Computed values

According to HSE06 (relaxed in HSE06), H interstitial in amorphous In-Si-Zn-O (In:Si:Zn = 3:1:2) (mean across sites) (remark: a learned potential made the glass; not checked against measurements; leaves out levels buried in the valence band, so may be too shallow; some of its traps are shallow in r2SCAN, and may ionise in a larger cell) has an occupied Kohn–Sham defect level relative to the CBM, q = -1, hydroxyl beside two trapped electrons of -1.07 eV.
At the HISS level, hydrogen interstitial (H_i) in amorphous In-Hf oxide with In:Hf = 5:1 (mean across sites) (remark: a learned potential made the glass; not checked against measurements; leaves out levels buried in the valence band, so may be too shallow; some of its traps are shallow in r2SCAN, and may ionise in a larger cell) shows an occupied Kohn–Sham defect level relative to the CBM, q = -1, hydroxyl beside two trapped electrons of -1.38 eV.